Calculated properties

the reaction Rh(cod)(Cp)* + O* → Rh(cyclo[CH2CH2CHCHCH2CHCHCH])(Cp)* + OH* on Rh(211) precovered with 7.9 O per nm² (1.78 nm² cell, cod: 1,5-cyclooctadiene) was studied in RPBE//rev-vdW-DF2 (remark: the barrier may be too high, as the path starts above the reactants' lowest state; the layer rearranges into a higher form than its reference, and a lower one may exist; the clean surface's cell may differ in width; it binds differently on the clean surface; the top lies below the separated reactants or products), where its energy of the transition state less that on the clean surface, both relative to the gas equals 0.94 eV.
An O atom (bonded to 2 In and 2 Ga; 2.74 Å from the defect) at an O vacancy (charge +2; the missing O was bonded to 3 In; nearest metals In at 2.4 Å, In at 2.6 Å, In at 2.8 Å, In at 2.8 Å and Ga at 2.9 Å) in non-crystalline In-Ga oxide of metal composition In:Ga = 3:1 was studied in r²SCAN (remark: not checked against measurements; a learned potential made the glass; without the cell's charged background, about 0.2 eV higher per unit of positive charge; with the core hole its sign may differ), where its initial-state O 1s binding-energy shift (relative to its element's mean in the defect-free film) equals 0.76 eV and its initial-state O 1s binding-energy shift (relative to the same atom without the defect) equals 0.23 eV.
N on O's site next to P on Ge's site in α-quartz GeO2 (P3121) (in its lowest form at each charge) was studied in DD-r²SCAN (remark: the pair may not be bound; not checked against measurements), where its relaxation volume (charge +1, Fermi level at the valence band top) equals -8.7 Å³ and its relaxation volume (charge +1, Fermi level at the conduction band bottom) equals -1.1 Å³.
the reaction Ru(C6H6)(chd)* → Ru(C6H6)* + chd* on Ru(10-15) (chd: 1,3-cyclohexadiene) was studied in rev-vdW-DF2 (remark: this method missed its lab check; an adsorbate's ring lies on the surface, and has nearly left its metal; the barrier may be too low, as DFT didn't follow the whole path; DFT didn't follow the whole path), where its activation barrier from the adsorbed reactant equals 0.35 eV.
zinc-blende AlN co-doped with 2.08% Si on the cation sublattice and 2.08% C on the anion sublattice (stress-free, one quasi-random Al47SiCN47 cell) was studied in r²SCAN+rVV10 (remark: not checked against measurements), where its energy relative to the wurtzite phase equals 47.4 meV per formula unit.
Vacancy-mediated Mg diffusion in vanadium nitride VN (P-6m2) (on V's site, paired with a vacancy of V) was studied in PBEsol on r²SCAN geometries (remark: the same calculation in r2SCAN missed its lab check; a structure wasn't relaxed in its final electronic state), where its activation energy of diffusion at a fixed vacancy concentration equals 2.11 eV.
[Ir(C3H4N2)(H2O)5]3+ in water (octahedral, singlet, ligand bound by 1 ring N, protonated at ring N; ligand, in any protonation state: imidazole) was studied in B3LYP-D4/C-PCM with no outer waters, where its highest harmonic wavenumber equals 3768 cm-1.
Within GGA-PBEsol, structurally amorphous Ti48Si12C40 (melt-quenched) (remark: some light atoms bonded to each other; a learned potential made the glass) is found to have a density of states at the Fermi level of 0.47 states/(eV atom).
Within r²SCAN+rVV10, polar orthorhombic (Pca21) HfO2 with Sn on 6.25% of the cation sites ((111) film at +2% biaxial strain, one quasi-random Hf30Sn2O64 cell, uniform polarization reversal with oxygen crossing the cation planes, through Pbcm) (remark: not checked against measurements) is found to have a switching barrier of 187.8 meV per formula unit, an energy of the reversed state relative to the start, with the dopants left in place of 4.7 meV per formula unit, a spontaneous polarization (half the charge switched along c) of 74.1 μC/cm² and a spontaneous polarization (normal to the film) of 42.3 μC/cm².
The band of the bend of OH bonded to two Zr (mixed with the antisymmetric Zr-O stretch of OH bonded to two Zr; symmetric Zr-O stretch of OH bonded to two Zr; the 4th highest in wavenumber of 4 such; 5 modes per cell) on hydroxylated monoclinic ZrO2(001) (bridging OH density 7.5 nm⁻²) (1.1 nm² cell) was studied in GGA-PBEsol (remark: such values missed their lab check in r2SCAN+rVV10; less sure, as it couples to atoms that were held), where its harmonic wavenumber (intensity-weighted mean) equals 483 cm-1.
InSb (F-43m) at a substitutional Te doping level of 4.5×10²⁰ cm⁻³ (Sb-site dopant fraction x = 3.12%) (periodic array of neutral dopants, at the undoped r2SCAN+rVV10 lattice, no spin-orbit coupling) was studied in HSE06 on r²SCAN geometries (remark: this method missed its lab check), where its rise of the absorption edge (undoped host with as many electrons in rigid bands) equals 1.046 eV, its optical effective mass (undoped host with as many electrons in rigid bands) equals 0.177 m_e and its unscreened plasma energy (undoped host with as many electrons in rigid bands) equals 1.87 eV.
the reaction SiHCl3* → SiHCl2* + Cl* on Si-terminated CoSi2(111) precovered with 9.0 Cl per nm² (1.12 nm² cell) was studied in harmonic transition-state theory on rev-vdW-DF2 (remark: this method missed its lab check on clean surfaces' barriers; the surface itself rearranges; the barrier may be too high, as the path starts above the reactants' lowest state; the saddle has no imaginary mode on a rigid slab; may include a further rebuilding of the surface; the saddle is mainly another motion than the bond's breaking), where its log10 of the forward rate constant in s⁻¹ (200 °C) equals -25.8, its log10 of the forward rate constant in s⁻¹ (300 °C) equals -19.2 and its log10 of the forward rate constant in s⁻¹ (400 °C) equals -14.6.